DFT results

B3PAsSb in P3m1 / GW (G0W0@PBEsol) / calculated smallest valence-to-conduction band gap at the same k-point: 2.142 eV
tetragonal Al2NiPtCu2 in P4mm / r2SCAN / near-Fermi-level density of states (DOS, window half-width ≈ 0.2 eV): 0.387 states/eV per atom
hexagonal Cu2LaMg in P63/mmc / PET-OMat-S (machine-learned potential) / atomic volume: 20.7 A^3/atom
rhombohedral RhLa2 in R-3m, -2.4% (0001) biaxial strain / r2SCAN / atomic volume: 32.0 A^3/atom
trigonal NiIr2 in P-3m1, ε_[11-20] = +2%, uniaxial / HISS / near-Fermi-level density of states (DOS, window half-width ≈ 0.2 eV): 0.430 states/eV per atom / spin polarization ratio near the Fermi energy: 15.99 % / largest single-site spin moment (m_max): 1.376 μ_B / strain energy: 8.560 meV/atom / longitudinal stress in uniaxial tension (+) or compression (−): 9.714 GPa
orthorhombic NiIrMnV in Pmmm, +2% [100] uniaxial strain, lateral dimensions fixed / WC (remark: doubtful) / near-Fermi-level density of states (DOS, window half-width ≈ 0.2 eV): 0.976 states/eV per atom / mean Fermi speed: 2.841 10⁵ m/s / spin polarization ratio near the Fermi energy: -4.64 % / largest single-site spin moment (m_max): 2.571 μ_B
trigonal Pt2NbS3Se3 in P3m1 / optB86b-vdW / atomic volume: 20.2 A^3/atom
tetragonal Be4CsP3 in P4/mmm / r2SCAN (remark: doubtful) / total (electronic + ionic) dielectric constant: 15.0
PdPtAg2 in F222 / optB86b-vdW / atomic volume: 16.0 A^3/atom
tetragonal ZnBeSi2Sb4 in I-4 / r2SCAN+SOC / direction-averaged hole mass mh (harmonic mean): 0.137 mₑ
hexagonal Al2RuTi in P-6m2 / LDA / single-crystal elastic constant C13: 105.8 GPa / single-crystal elastic constant C33: 299.5 GPa / single-crystal elastic constant C44: 111.0 GPa / Poisson's ratio from the Hill-averaged bulk and shear moduli: 0.265 / polycrystalline longitudinal sound velocity: 6.852 km/s / transverse sound velocity vt of the polycrystalline aggregate: 3.877 km/s
orthorhombic MgLi2Cl4 in Cmmm / B3LYP / calculated Eg: 7.67 eV